Si in Fd-3m, #227, Fe interstitial at the 90° Shockley partial dislocation, Burgers vector 1/6⟨112⟩, line along ⟨110⟩, glide plane (111), core structure: glide set, with the double-period reconstruction, one defect per 15.4 Å of line | r²SCAN (remark: not checked against measurements) | Fermi level above the bulk VBM at which the defect at the core changes between charge states +1 and 0: 0.12 eV | ε(+1/0) − E_VBM in the bulk: 0.15 eV